Relaxed structures from a DFT study of the etch step (*Ge)(*GeF)GeF2 + H2O(g) → (*Ge)GeF2(OH) + *GeHF (H2O breaking the Ge-Ge chain bond; once the site has reacted with 1 F2) on Ge(110), with one F on each top Ge atom

They can include metastable forms, forms that only their symmetry keeps from distorting, and reference structures, such as a clean host or a free molecule. Many lattices were held, and may come from another functional. Learned potentials proposed many of the starting structures, and made any amorphous part.

A slab (12 F, 60 Ge and 12 H atoms), relaxed in r2SCAN+rVV10 with the first 24 atoms held:
84
Lattice="11.9997 0 0 0 11.3135 0 0 0 22.5" pbc="T T F"
H 2 0.518 6
H 6 0.518 6
H 10 0.518 6
H 0 3.724 6
H 4 3.724 6
H 8 3.724 6
H 2 6.175 6
H 6 6.175 6
H 10 6.175 6
H 0 9.381 6
H 4 9.381 6
H 8 9.381 6
Ge 2 1.414 7.253
Ge 6 1.414 7.253
Ge 10 1.414 7.253
Ge 0 2.828 7.253
Ge 4 2.828 7.253
Ge 8 2.828 7.253
Ge 2 7.071 7.253
Ge 6 7.071 7.253
Ge 10 7.071 7.253
Ge 0 8.485 7.253
Ge 4 8.485 7.253
Ge 8 8.485 7.253
Ge 2.004 0 9.236
Ge 6.004 0.002 9.237
Ge 10.003 0.002 9.237
Ge 0.004 4.245 9.236
Ge 4.003 4.247 9.235
Ge 8.003 4.246 9.236
Ge 2.003 5.658 9.237
Ge 6.003 5.658 9.237
Ge 10.003 5.657 9.237
Ge 0.003 9.903 9.235
Ge 4.004 9.903 9.236
Ge 8.004 9.903 9.236
Ge 2.009 1.414 11.23
Ge 6.009 1.416 11.231
Ge 10.007 1.415 11.231
Ge 0.009 2.829 11.23
Ge 4.009 2.831 11.23
Ge 8.008 2.834 11.234
Ge 2.008 7.072 11.23
Ge 6.008 7.072 11.23
Ge 10.008 7.071 11.23
Ge 0.008 8.488 11.23
Ge 4.009 8.488 11.231
Ge 8.009 8.488 11.231
Ge 2.019 0.003 13.233
Ge 6.021 0.008 13.235
Ge 10.02 0.005 13.233
Ge 0.019 4.235 13.236
Ge 4.018 4.242 13.234
Ge 8.017 4.244 13.238
Ge 2.017 5.658 13.23
Ge 6.017 5.663 13.233
Ge 10.021 5.658 13.231
Ge 0.019 9.896 13.234
Ge 4.021 9.901 13.234
Ge 8.02 9.9 13.234
Ge 2.03 1.43 15.229
Ge 6.029 1.437 15.23
Ge 10.027 1.431 15.23
Ge 0.029 2.806 15.233
Ge 4.027 2.812 15.23
Ge 8.03 2.814 15.233
Ge 2.03 7.087 15.224
Ge 6.026 7.095 15.227
Ge 10.028 7.084 15.226
Ge 0.028 8.461 15.227
Ge 4.026 8.471 15.23
Ge 8.031 8.466 15.225
F 2.041 0.352 16.594
F 6.042 0.351 16.589
F 10.041 0.352 16.595
F 0.043 3.881 16.601
F 4.038 3.882 16.601
F 8.043 3.882 16.606
F 2.044 6.011 16.591
F 6.042 6.014 16.59
F 10.04 6.005 16.591
F 0.043 9.533 16.597
F 4.034 9.54 16.602
F 8.047 9.535 16.597

A slab (14 F, 60 Ge and 12 H atoms), relaxed in r2SCAN+rVV10 with the first 24 atoms held:
86
Lattice="11.9997 0 0 0 11.3135 0 0 0 22.5" pbc="T T F"
H 2 0.518 6
H 6 0.518 6
H 10 0.518 6
H 0 3.724 6
H 4 3.724 6
H 8 3.724 6
H 2 6.175 6
H 6 6.175 6
H 10 6.175 6
H 0 9.381 6
H 4 9.381 6
H 8 9.381 6
Ge 2 1.414 7.253
Ge 6 1.414 7.253
Ge 10 1.414 7.253
Ge 0 2.828 7.253
Ge 4 2.828 7.253
Ge 8 2.828 7.253
Ge 2 7.071 7.253
Ge 6 7.071 7.253
Ge 10 7.071 7.253
Ge 0 8.485 7.253
Ge 4 8.485 7.253
Ge 8 8.485 7.253
Ge 9.999 0.006 9.238
Ge 0.008 4.239 9.239
Ge 7.999 4.248 9.238
Ge 4.001 4.254 9.226
Ge 10.008 5.649 9.226
Ge 6.003 5.662 9.239
Ge 3.998 9.895 9.24
Ge 8.007 9.897 9.249
Ge 11.996 9.907 9.226
Ge 2.003 11.31 9.239
Ge 6.001 11.305 9.228
Ge 1.996 5.665 9.252
Ge 2.009 1.411 11.235
Ge 6.004 1.414 11.21
Ge 9.996 1.424 11.233
Ge 0.014 2.824 11.237
Ge 4 2.829 11.205
Ge 7.996 2.829 11.233
Ge 10.012 7.048 11.221
Ge 6.011 7.085 11.232
Ge 3.99 8.476 11.235
Ge 11.99 8.505 11.219
Ge 1.978 7.082 11.259
Ge 8.026 8.476 11.253
Ge 4.004 4.311 13.138
Ge 6.008 11.243 13.141
Ge 9.973 0.033 13.241
Ge 7.98 4.223 13.249
Ge 10.022 5.592 13.193
Ge 6.019 5.686 13.236
Ge 3.992 9.871 13.244
Ge 11.983 9.959 13.192
Ge 2.026 0.015 13.251
Ge 0.035 4.208 13.251
Ge 1.984 5.704 13.296
Ge 8.027 9.85 13.291
Ge 10.049 7.026 15.145
Ge 11.963 8.524 15.143
Ge 9.984 1.455 15.248
Ge 6.33 1.026 15.291
Ge 2.034 1.394 15.294
Ge 0.017 2.78 15.256
Ge 7.973 2.85 15.296
Ge 3.686 3.21 15.286
Ge 6.005 7.082 15.258
Ge 1.958 7.186 15.307
Ge 8.062 8.373 15.308
Ge 4.021 8.469 15.26
F 4.8 0.869 16.127
F 5.207 3.379 16.135
F 2.805 4.476 16.101
F 7.196 11.072 16.118
F 10.128 5.945 16.507
F 11.89 9.604 16.506
F 10.004 0.389 16.62
F 11.996 3.834 16.636
F 5.915 6.027 16.636
F 4.122 9.525 16.638
F 2.037 0.325 16.655
F 7.98 3.917 16.657
F 1.684 6.54 16.893
F 8.341 9.019 16.893

A slab (14 F, 60 Ge and 12 H atoms), relaxed in r2SCAN+rVV10 with the first 24 atoms held:
86
Lattice="11.9997 0 0 0 11.3135 0 0 0 27.5" pbc="T T F"
H 2 0.518 6
H 6 0.518 6
H 10 0.518 6
H 0 3.724 6
H 4 3.724 6
H 8 3.724 6
H 2 6.175 6
H 6 6.175 6
H 10 6.175 6
H 0 9.381 6
H 4 9.381 6
H 8 9.381 6
Ge 2 1.414 7.253
Ge 6 1.414 7.253
Ge 10 1.414 7.253
Ge 0 2.828 7.253
Ge 4 2.828 7.253
Ge 8 2.828 7.253
Ge 2 7.071 7.253
Ge 6 7.071 7.253
Ge 10 7.071 7.253
Ge 0 8.485 7.253
Ge 4 8.485 7.253
Ge 8 8.485 7.253
Ge 9.997 0.005 9.238
Ge 0.005 4.237 9.238
Ge 7.995 4.247 9.237
Ge 3.998 4.25 9.228
Ge 10.005 5.646 9.224
Ge 5.999 5.661 9.24
Ge 3.996 9.892 9.24
Ge 11.995 9.906 9.226
Ge 2.003 11.31 9.239
Ge 5.999 11.301 9.226
Ge 1.994 5.662 9.252
Ge 8.006 9.895 9.251
Ge 2.011 1.41 11.237
Ge 6.003 1.408 11.208
Ge 9.993 1.421 11.234
Ge 0.012 2.819 11.235
Ge 4.001 2.829 11.21
Ge 7.994 2.827 11.23
Ge 10.011 7.047 11.218
Ge 6.012 7.081 11.235
Ge 3.991 8.472 11.235
Ge 11.991 8.502 11.218
Ge 1.978 7.078 11.258
Ge 8.025 8.472 11.255
Ge 4.004 4.315 13.142
Ge 6.01 11.237 13.14
Ge 9.974 0.024 13.24
Ge 0.035 4.207 13.247
Ge 7.977 4.22 13.245
Ge 10.018 5.59 13.188
Ge 6.019 5.688 13.245
Ge 3.993 9.866 13.245
Ge 11.99 9.957 13.188
Ge 2.031 0.015 13.251
Ge 1.982 5.703 13.297
Ge 8.027 9.844 13.295
Ge 10.045 7.024 15.138
Ge 11.961 8.52 15.137
Ge 9.985 1.45 15.241
Ge 0.017 2.776 15.247
Ge 6.329 1.022 15.287
Ge 2.036 1.393 15.292
Ge 7.974 2.843 15.288
Ge 3.686 3.212 15.288
Ge 6.003 7.08 15.273
Ge 1.951 7.181 15.311
Ge 8.061 8.374 15.316
Ge 4.016 8.465 15.267
F 4.795 0.862 16.117
F 5.212 3.37 16.132
F 2.812 4.475 16.116
F 7.192 11.071 16.122
F 10.133 5.942 16.499
F 11.886 9.603 16.498
F 10.003 0.394 16.62
F 11.994 3.825 16.632
F 5.913 6.022 16.649
F 4.113 9.522 16.644
F 2.035 0.329 16.657
F 7.984 3.909 16.651
F 1.673 6.535 16.897
F 8.349 9.023 16.899

A slab (14 F, 60 Ge, 14 H and 1 O atoms), relaxed in r2SCAN+rVV10 with the first 24 atoms held:
89
Lattice="11.9997 0 0 0 11.3135 0 0 0 27.5" pbc="T T F"
H 2 0.518 6
H 6 0.518 6
H 10 0.518 6
H 0 3.724 6
H 4 3.724 6
H 8 3.724 6
H 2 6.175 6
H 6 6.175 6
H 10 6.175 6
H 0 9.381 6
H 4 9.381 6
H 8 9.381 6
Ge 2 1.414 7.253
Ge 6 1.414 7.253
Ge 10 1.414 7.253
Ge 0 2.828 7.253
Ge 4 2.828 7.253
Ge 8 2.828 7.253
Ge 2 7.071 7.253
Ge 6 7.071 7.253
Ge 10 7.071 7.253
Ge 0 8.485 7.253
Ge 4 8.485 7.253
Ge 8 8.485 7.253
Ge 2.006 0.001 9.25
Ge 9.983 0.017 9.234
Ge 0.01 4.228 9.232
Ge 4.011 4.229 9.237
Ge 2.007 5.639 9.206
Ge 10.009 5.628 9.222
Ge 6.006 5.65 9.244
Ge 4.012 9.91 9.235
Ge 7.996 9.907 9.232
Ge 11.977 9.929 9.226
Ge 5.999 0.023 9.263
Ge 8.001 4.222 9.267
Ge 1.965 7.155 11.102
Ge 0.009 2.801 11.22
Ge 10.009 7.016 11.22
Ge 6.016 7.077 11.235
Ge 8.04 8.443 11.188
Ge 4.007 8.492 11.227
Ge 11.969 8.516 11.21
Ge 2.022 1.406 11.266
Ge 5.994 1.393 11.308
Ge 10.002 1.399 11.252
Ge 7.981 2.811 11.295
Ge 4.004 2.856 11.264
Ge 3.862 4.505 13.092
Ge 1.853 5.81 13.08
Ge 11.986 4.239 13.187
Ge 9.941 5.571 13.216
Ge 8.088 9.826 13.178
Ge 10.076 11.256 13.229
Ge 7.891 4.185 13.343
Ge 5.978 5.733 13.286
Ge 0.077 9.842 13.278
Ge 4.06 9.851 13.265
Ge 6.092 11.214 13.268
Ge 2.074 11.294 13.283
F 5.21 2.333 14.214
Ge 10.026 1.462 15.143
Ge 3.804 3.115 15.064
Ge 0.026 2.823 15.183
Ge 2.049 7.035 15.165
Ge 10.034 6.984 15.188
Ge 8.123 8.451 15.209
Ge 2.025 1.444 15.285
Ge 7.907 2.652 15.334
Ge 6.072 7.153 15.323
Ge 0.028 8.376 15.279
Ge 4.015 8.449 15.291
Ge 6.358 0.666 15.639
F 6.208 10.188 15.961
F 2.184 5.682 16.286
F 4.842 1.061 16.414
F 4.638 3.809 16.404
F 9.959 5.888 16.545
F 10.085 0.502 16.627
F 11.983 3.85 16.591
F 8.555 9.425 16.638
F 11.963 9.468 16.635
F 2.006 0.498 16.734
F 6.208 6.071 16.681
F 3.673 9.451 16.672
F 8.097 3.46 16.881
H 7.858 10.874 17.404
O 7.362 0.405 17.486
H 8 1.082 17.759

A slab (14 F, 60 Ge, 14 H and 1 O atoms), relaxed in r2SCAN+rVV10 with the first 24 atoms held:
89
Lattice="11.9997 0 0 0 11.3135 0 0 0 27.5" pbc="T T F"
H 2 0.518 6
H 6 0.518 6
H 10 0.518 6
H 0 3.724 6
H 4 3.724 6
H 8 3.724 6
H 2 6.175 6
H 6 6.175 6
H 10 6.175 6
H 0 9.381 6
H 4 9.381 6
H 8 9.381 6
Ge 2 1.414 7.253
Ge 6 1.414 7.253
Ge 10 1.414 7.253
Ge 0 2.828 7.253
Ge 4 2.828 7.253
Ge 8 2.828 7.253
Ge 2 7.071 7.253
Ge 6 7.071 7.253
Ge 10 7.071 7.253
Ge 0 8.485 7.253
Ge 4 8.485 7.253
Ge 8 8.485 7.253
Ge 2.002 0.005 9.237
Ge 9.989 0.013 9.237
Ge 4.011 4.237 9.239
Ge 11.995 4.222 9.24
Ge 1.992 5.631 9.207
Ge 6.009 5.647 9.229
Ge 10.007 5.648 9.246
Ge 4.002 9.911 9.232
Ge 8.001 9.907 9.233
Ge 11.988 9.921 9.22
Ge 6.001 0.016 9.269
Ge 8.002 4.229 9.255
Ge 1.962 7.096 11.139
Ge 2.017 1.411 11.244
Ge 9.989 1.405 11.248
Ge 11.996 2.805 11.241
Ge 6.014 7.082 11.199
Ge 3.986 8.449 11.188
Ge 8.036 8.457 11.197
Ge 11.984 8.52 11.205
Ge 5.996 1.422 11.304
Ge 3.999 2.846 11.257
Ge 8 2.836 11.282
Ge 10.027 7.048 11.255
Ge 1.915 5.692 13.102
Ge 11.982 4.22 13.227
Ge 3.961 4.4 13.155
Ge 6.012 5.73 13.221
Ge 3.98 9.749 13.24
Ge 8.044 9.807 13.219
Ge 0.028 9.944 13.201
Ge 5.991 11.135 13.188
Ge 2.069 11.291 13.234
Ge 7.963 4.259 13.27
Ge 10 5.645 13.28
Ge 9.982 11.312 13.252
F 5.619 2.442 14.913
Ge 1.964 7.018 15.118
Ge 2.043 1.408 15.231
Ge 9.98 1.457 15.23
Ge 0.035 2.778 15.21
Ge 3.89 3.034 15.169
Ge 0.057 8.512 15.16
Ge 6.061 7.08 15.286
Ge 10.114 7.107 15.27
Ge 3.963 8.337 15.293
Ge 8.098 8.42 15.258
Ge 8.344 3.244 15.473
Ge 5.973 0.291 15.566
F 9.603 4.449 15.865
F 5.934 9.888 16.044
F 1.914 5.797 16.368
F 4.551 0.761 16.452
O 7.359 0.841 16.479
F 6.221 5.853 16.526
F 0.094 9.581 16.53
F 10.072 0.418 16.632
H 7.359 3.44 16.606
F 4.16 3.872 16.644
F 8.405 9.509 16.612
F 1.917 0.454 16.667
F 0.148 3.704 16.677
F 3.505 9.318 16.657
H 7.867 0.081 16.823
F 10.333 6.564 16.911

A slab (14 F, 60 Ge, 14 H and 1 O atoms), relaxed in r2SCAN+rVV10 with the first 24 atoms held:
89
Lattice="11.9997 0 0 0 11.3135 0 0 0 27.5" pbc="T T F"
H 2 0.518 6
H 6 0.518 6
H 10 0.518 6
H 0 3.724 6
H 4 3.724 6
H 8 3.724 6
H 2 6.175 6
H 6 6.175 6
H 10 6.175 6
H 0 9.381 6
H 4 9.381 6
H 8 9.381 6
Ge 2 1.414 7.253
Ge 6 1.414 7.253
Ge 10 1.414 7.253
Ge 0 2.828 7.253
Ge 4 2.828 7.253
Ge 8 2.828 7.253
Ge 2 7.071 7.253
Ge 6 7.071 7.253
Ge 10 7.071 7.253
Ge 0 8.485 7.253
Ge 4 8.485 7.253
Ge 8 8.485 7.253
Ge 5.998 0 9.245
Ge 9.994 0.008 9.238
Ge 0.003 4.241 9.234
Ge 7.997 4.245 9.24
Ge 4.002 4.25 9.219
Ge 2 5.658 9.24
Ge 6.003 5.661 9.241
Ge 10.001 5.652 9.235
Ge 4.004 9.895 9.242
Ge 8.003 9.902 9.239
Ge 11.989 9.906 9.225
Ge 2.003 11.305 9.241
Ge 2.018 1.408 11.239
Ge 9.992 1.423 11.235
Ge 0.012 2.81 11.218
Ge 4.005 2.832 11.194
Ge 7.983 2.825 11.237
Ge 9.999 7.038 11.248
Ge 1.99 7.094 11.226
Ge 6.022 7.08 11.238
Ge 4.008 8.48 11.242
Ge 8.024 8.488 11.239
Ge 11.991 8.486 11.205
Ge 5.998 1.404 11.255
Ge 3.958 4.354 13.089
Ge 0.019 4.216 13.209
Ge 9.976 5.561 13.228
Ge 1.943 5.719 13.246
Ge 0.016 9.929 13.173
Ge 7.988 9.905 13.241
Ge 2.059 11.297 13.24
Ge 10.011 11.305 13.219
Ge 5.989 0.047 13.303
Ge 7.922 4.181 13.277
Ge 5.993 5.697 13.261
Ge 4.046 9.866 13.257
Ge 10.101 1.5 15.148
Ge 11.964 8.506 15.129
Ge 0.144 2.804 15.208
Ge 3.813 3.2 15.207
Ge 10.031 7.034 15.158
Ge 8.055 8.416 15.223
Ge 2.145 1.387 15.268
Ge 7.996 2.727 15.297
Ge 1.948 7.149 15.272
Ge 6.005 7.104 15.297
Ge 3.986 8.463 15.29
Ge 6.421 0.762 15.721
F 5.487 3.368 15.746
F 6.243 10.263 15.852
F 3.105 4.388 16.259
F 11.862 9.625 16.468
F 10.001 0.526 16.649
F 4.927 1.043 16.573
F 0.063 3.865 16.583
F 10.07 6.024 16.577
F 2.067 0.393 16.683
F 8.148 3.753 16.694
F 6.05 6.026 16.664
F 8.412 9.256 16.748
F 3.816 9.459 16.706
F 1.664 6.387 16.807
H 8.456 0.56 17.347
O 7.491 0.375 17.444
H 7.467 10.714 17.533

A slab (14 F, 60 Ge, 14 H and 1 O atoms), relaxed in r2SCAN+rVV10 with the first 24 atoms held:
89
Lattice="11.9997 0 0 0 11.3135 0 0 0 27.5" pbc="T T F"
H 2 0.518 6
H 6 0.518 6
H 10 0.518 6
H 0 3.724 6
H 4 3.724 6
H 8 3.724 6
H 2 6.175 6
H 6 6.175 6
H 10 6.175 6
H 0 9.381 6
H 4 9.381 6
H 8 9.381 6
Ge 2 1.414 7.253
Ge 6 1.414 7.253
Ge 10 1.414 7.253
Ge 0 2.828 7.253
Ge 4 2.828 7.253
Ge 8 2.828 7.253
Ge 2 7.071 7.253
Ge 6 7.071 7.253
Ge 10 7.071 7.253
Ge 0 8.485 7.253
Ge 4 8.485 7.253
Ge 8 8.485 7.253
Ge 9.995 0.005 9.24
Ge 0.006 4.237 9.239
Ge 4.001 4.248 9.228
Ge 7.996 4.248 9.234
Ge 10.004 5.647 9.224
Ge 6 5.662 9.239
Ge 3.998 9.893 9.245
Ge 8.003 9.897 9.25
Ge 11.996 9.908 9.223
Ge 2.005 11.31 9.24
Ge 5.997 11.308 9.237
Ge 1.999 5.659 9.25
Ge 2.015 1.406 11.243
Ge 5.999 1.391 11.24
Ge 9.989 1.417 11.245
Ge 0.012 2.808 11.23
Ge 4.008 2.828 11.212
Ge 7.982 2.821 11.222
Ge 6.006 7.098 11.222
Ge 10.006 7.055 11.212
Ge 11.996 8.492 11.202
Ge 1.985 7.076 11.256
Ge 3.99 8.488 11.253
Ge 8.02 8.486 11.26
Ge 3.995 4.326 13.139
Ge 0.021 4.195 13.24
Ge 7.953 4.258 13.205
Ge 10.018 5.589 13.173
Ge 5.998 5.722 13.237
Ge 0.001 9.931 13.173
Ge 9.983 11.296 13.231
Ge 6.007 0.021 13.264
Ge 1.963 5.703 13.3
Ge 4.036 9.887 13.264
Ge 7.987 9.869 13.292
Ge 2.04 11.306 13.25
Ge 10.036 7.007 15.127
Ge 11.944 8.512 15.132
Ge 9.981 1.441 15.2
Ge 0.014 2.761 15.243
Ge 7.982 2.818 15.184
Ge 2.026 1.382 15.283
Ge 3.673 3.2 15.269
Ge 6.005 7.096 15.28
Ge 1.946 7.18 15.321
Ge 8.072 8.382 15.3
Ge 4.006 8.469 15.285
Ge 6.32 1.03 15.546
F 4.657 0.76 16.051
F 5.224 3.24 16.114
F 7.024 10.814 16.064
F 2.901 4.477 16.169
F 11.793 9.659 16.442
F 10.098 5.913 16.485
F 0.001 3.813 16.629
F 5.952 5.961 16.606
F 1.996 0.349 16.674
F 9.773 0.504 16.67
F 8.01 3.745 16.682
F 4.049 9.47 16.708
F 1.671 6.515 16.903
F 8.439 8.986 16.895
O 6.697 1.453 17.647
H 7.005 2.364 17.796
H 7.408 0.856 17.927

A slab (14 F, 60 Ge, 14 H and 1 O atoms), relaxed in r2SCAN+rVV10 with the first 24 atoms held:
89
Lattice="11.9997 0 0 0 11.3135 0 0 0 27.5" pbc="T T F"
H 2 0.518 6
H 6 0.518 6
H 10 0.518 6
H 0 3.724 6
H 4 3.724 6
H 8 3.724 6
H 2 6.175 6
H 6 6.175 6
H 10 6.175 6
H 0 9.381 6
H 4 9.381 6
H 8 9.381 6
Ge 2 1.414 7.253
Ge 6 1.414 7.253
Ge 10 1.414 7.253
Ge 0 2.828 7.253
Ge 4 2.828 7.253
Ge 8 2.828 7.253
Ge 2 7.071 7.253
Ge 6 7.071 7.253
Ge 10 7.071 7.253
Ge 0 8.485 7.253
Ge 4 8.485 7.253
Ge 8 8.485 7.253
Ge 9.999 0.002 9.236
Ge 0.008 4.237 9.241
Ge 4.001 4.249 9.232
Ge 7.999 4.251 9.229
Ge 10.008 5.647 9.224
Ge 6 5.662 9.238
Ge -0.001 9.904 9.226
Ge 3.997 9.891 9.243
Ge 8.006 9.895 9.25
Ge 2.005 11.311 9.24
Ge 5.998 11.302 9.229
Ge 1.999 5.662 9.254
Ge 2.012 1.409 11.242
Ge 6.005 1.395 11.221
Ge 9.991 1.416 11.232
Ge 0.011 2.812 11.235
Ge 4.008 2.824 11.215
Ge 7.988 2.819 11.207
Ge 10.008 7.047 11.217
Ge 6.006 7.091 11.223
Ge 11.995 8.492 11.213
Ge 1.985 7.073 11.266
Ge 3.989 8.485 11.25
Ge 8.023 8.475 11.255
Ge 7.962 4.223 13.204
Ge 4.01 4.311 13.153
Ge 10.013 5.58 13.18
Ge 6.016 5.699 13.228
Ge 4.034 9.899 13.25
Ge 11.994 9.944 13.179
Ge 2.034 11.31 13.247
Ge 6.028 11.312 13.219
Ge 9.97 11.311 13.225
Ge 0.024 4.196 13.252
Ge 1.976 5.696 13.311
Ge 8 9.849 13.29
Ge 10.047 7.006 15.134
Ge 11.951 8.516 15.133
Ge 9.936 1.434 15.21
Ge 7.941 2.838 15.228
Ge 1.976 1.38 15.279
Ge 11.965 2.756 15.251
Ge 3.613 3.2 15.285
Ge 5.998 7.081 15.256
Ge 1.957 7.194 15.317
Ge 8.066 8.359 15.305
Ge 4.02 8.479 15.258
Ge 6.299 1.018 15.476
F 4.611 0.755 15.944
F 2.761 4.485 16.105
F 7.004 10.833 16.065
F 5.073 3.257 16.276
F 10.148 5.94 16.508
F 11.839 9.622 16.479
F 9.84 0.393 16.607
F 7.978 3.937 16.576
F 5.877 5.981 16.606
F 1.993 0.361 16.683
F 11.965 3.782 16.656
F 4.104 9.466 16.694
F 1.709 6.575 16.923
F 8.373 8.967 16.91
O 6.58 1.466 17.613
H 5.944 2.114 17.947
H 6.488 0.651 18.126

A slab (14 F, 60 Ge, 14 H and 1 O atoms), relaxed in r2SCAN+rVV10 with the first 24 atoms held:
89
Lattice="11.9997 0 0 0 11.3135 0 0 0 27.5" pbc="T T F"
H 2 0.518 6
H 6 0.518 6
H 10 0.518 6
H 0 3.724 6
H 4 3.724 6
H 8 3.724 6
H 2 6.175 6
H 6 6.175 6
H 10 6.175 6
H 0 9.381 6
H 4 9.381 6
H 8 9.381 6
Ge 2 1.414 7.253
Ge 6 1.414 7.253
Ge 10 1.414 7.253
Ge 0 2.828 7.253
Ge 4 2.828 7.253
Ge 8 2.828 7.253
Ge 2 7.071 7.253
Ge 6 7.071 7.253
Ge 10 7.071 7.253
Ge 0 8.485 7.253
Ge 4 8.485 7.253
Ge 8 8.485 7.253
Ge 2.004 0 9.25
Ge 9.983 0.014 9.233
Ge 0.011 4.229 9.232
Ge 4.011 4.231 9.237
Ge 2.007 5.645 9.212
Ge 10.011 5.632 9.224
Ge 6.003 5.656 9.245
Ge 4.01 9.91 9.236
Ge 7.997 9.905 9.233
Ge 11.977 9.926 9.225
Ge 5.999 0.018 9.263
Ge 8 4.231 9.256
Ge 1.964 7.16 11.115
Ge 0.005 2.798 11.217
Ge 10.009 7.013 11.23
Ge 6.006 7.084 11.238
Ge 8.04 8.44 11.191
Ge 4.005 8.509 11.239
Ge 11.965 8.521 11.215
Ge 2.021 1.409 11.262
Ge 6.004 1.392 11.307
Ge 9.998 1.395 11.251
Ge 7.983 2.814 11.268
Ge 4.006 2.85 11.259
Ge 3.854 4.492 13.088
Ge 1.845 5.801 13.085
Ge 11.978 4.228 13.188
Ge 9.934 5.559 13.222
Ge 8.109 9.8 13.198
Ge 10.068 11.272 13.248
Ge 2.076 0 13.287
Ge 7.879 4.179 13.305
Ge 5.965 5.721 13.273
Ge 0.079 9.865 13.274
Ge 4.069 9.882 13.278
Ge 6.134 11.209 13.273
F 5.084 2.189 14.166
Ge 9.95 1.536 15.126
Ge 3.79 3.1 15.06
Ge -0.001 2.823 15.197
Ge 2.038 7.043 15.16
Ge 10.044 6.976 15.194
Ge 8.103 8.389 15.213
Ge 1.995 1.445 15.304
Ge 7.824 2.744 15.343
Ge 6.032 7.132 15.31
Ge 0.017 8.392 15.26
Ge 3.999 8.462 15.285
Ge 6.373 0.647 15.669
F 6.103 10.15 15.954
F 4.741 3.771 16.335
F 2.195 5.701 16.293
F 4.879 1.053 16.477
F 9.948 0.556 16.638
F 11.985 3.867 16.592
F 10.053 5.949 16.601
F 11.921 9.495 16.609
F 1.986 0.486 16.744
F 8.119 3.8 16.703
F 6.123 6.105 16.711
F 8.469 9.32 16.679
F 3.633 9.416 16.694
H 8.421 0.501 17.26
O 7.448 0.349 17.378
H 7.39 10.699 17.529

A slab (14 F, 60 Ge, 14 H and 1 O atoms), relaxed in r2SCAN+rVV10 with the first 24 atoms held:
89
Lattice="11.9997 0 0 0 11.3135 0 0 0 27.5" pbc="T T F"
H 2 0.518 6
H 6 0.518 6
H 10 0.518 6
H 0 3.724 6
H 4 3.724 6
H 8 3.724 6
H 2 6.175 6
H 6 6.175 6
H 10 6.175 6
H 0 9.381 6
H 4 9.381 6
H 8 9.381 6
Ge 2 1.414 7.253
Ge 6 1.414 7.253
Ge 10 1.414 7.253
Ge 0 2.828 7.253
Ge 4 2.828 7.253
Ge 8 2.828 7.253
Ge 2 7.071 7.253
Ge 6 7.071 7.253
Ge 10 7.071 7.253
Ge 0 8.485 7.253
Ge 4 8.485 7.253
Ge 8 8.485 7.253
Ge 2.003 0.005 9.239
Ge 9.99 0.011 9.236
Ge 4.01 4.241 9.237
Ge 11.997 4.224 9.238
Ge 1.993 5.634 9.208
Ge 6.012 5.645 9.228
Ge 10.007 5.648 9.247
Ge 4.003 9.91 9.234
Ge 8.001 9.908 9.233
Ge 11.99 9.919 9.224
Ge 6 0.017 9.27
Ge 8.003 4.226 9.258
Ge 1.962 7.095 11.146
Ge 2.02 1.412 11.243
Ge 9.994 1.407 11.246
Ge 0 2.808 11.238
Ge 6.018 7.077 11.2
Ge 3.989 8.442 11.186
Ge 8.034 8.461 11.199
Ge 11.985 8.521 11.215
Ge 5.995 1.428 11.302
Ge 8.004 2.835 11.289
Ge 3.999 2.851 11.255
Ge 10.026 7.051 11.257
Ge 1.919 5.693 13.113
Ge 11.986 4.223 13.226
Ge 3.965 4.397 13.161
Ge 6.017 5.724 13.225
Ge 3.988 9.744 13.236
Ge 8.043 9.828 13.212
Ge 0.029 9.939 13.219
Ge 5.985 11.146 13.19
Ge 2.076 11.282 13.227
Ge 9.993 0.007 13.253
Ge 7.975 4.259 13.282
Ge 10.005 5.653 13.285
F 5.656 2.458 14.93
Ge 1.965 7.023 15.13
Ge 2.074 1.4 15.221
Ge 10.018 1.454 15.238
Ge 0.074 2.779 15.206
Ge 3.921 3.026 15.175
Ge 8.088 8.438 15.238
Ge 0.058 8.513 15.193
Ge 6.059 7.087 15.282
Ge 10.1 7.124 15.274
Ge 3.962 8.345 15.292
Ge 8.396 3.248 15.484
Ge 5.99 0.298 15.572
F 9.692 4.428 15.844
F 5.936 9.9 16.06
F 1.935 5.821 16.397
F 4.591 0.79 16.483
O 7.4 0.842 16.452
F 6.228 5.873 16.532
F 10.104 0.403 16.631
H 7.431 3.469 16.632
F 4.173 3.875 16.647
F 8.406 9.509 16.606
F 0.097 9.575 16.568
F 1.942 0.445 16.657
F 0.221 3.7 16.673
F 3.506 9.333 16.652
H 7.897 0.08 16.808
F 10.241 6.588 16.926
